Computed values

formula  case  theory  remark  Fermi-contact hyperfine coupling a for silicon-29 [MHz]  axial component b of the ²⁹Si hyperfine tensor (A∥ = a + 2b) [MHz]
diamond cubic Si  sulfur-oxygen pair (S_{Si}–O_{i}), charge +1, spin 1/2, about C1 symmetry, nucleus: Si with 4 Si at 2.35 to 2.36 Å, 3.65 Å from the atom with the most spin  PBEsol on HSE06 geometries  the isotropic part lacks core polarization  -25.1  -1.85